Computed values

[TASK] substitutional Al on the Si site near the interface of Si3N4 on the polar faces of Al0.25Ga0.75N, interface 1, a-Si3N4 on the metal face of Al0.25Ga0.75N(0001), 2.6 Å into the Si3N4, site coordinated by 4 N (remark: one site in one model; shallow levels aren't counted; the defect moves or rebonds away from this site; a charge that is stable in HSE06 wasn't tried in r2SCAN): lowest-energy charge state with the Fermi level at the Al0.25Ga0.75N valence band edge = 2 e, stable charge state for the Fermi level at the Al0.25Ga0.75N conduction band minimum = -1 e
[DFT (r2SCAN)] V_N near the SiO2/Al0.25Ga0.75N interface on the polar faces of Al0.25Ga0.75N, Al0.25Ga0.75N side of interface 2, the N-face (000-1) of Al0.25Ga0.75N facing SiO2, 5.8 Å in, 2 Al and 2 Ga neighbours (remark: one site in one model; shallow levels aren't counted; includes a wider rearrangement of the stack): lowest-energy charge state with the Fermi level at the Al0.25Ga0.75N valence band edge = 3 e, stable charge state for the Fermi level at the Al0.25Ga0.75N conduction band minimum = 0.00 e
[TASK] V_O–H complex near the Al2O3/Al0.25Ga0.75N(0001) interface, interface 1 between Al0.25Ga0.75N (Ga face, (0001)) and amorphous Al2O3, 0.8 Å into the Al2O3 (remark: one site in one model; shallow levels aren't counted; the passivant doesn't stay bonded at the defect; a nearby site is lower; a lower state of another sort isn't counted): lowest-energy charge state with the Fermi level at the Al0.25Ga0.75N valence band edge = 3 e, stable charge state for the Fermi level at the Al0.25Ga0.75N conduction band minimum = 1 e